Formula & Space group & Method & Remark & Energy difference ΔE with respect to the P4/mbm phase [meV per atom] \\
\hline
cubic LaFeO$_{3}$ & Pm$\bar{3}$m & HISS & doubtful: it includes the strain energy of another functional's geometry & 46.15 \\